Calculated properties

Q: What does r²SCAN+U, with HSE06's ε∞ give for Zr2Fe2Ca3SiO12 in I4_1/acd?
A: The static ε_r is 14.3.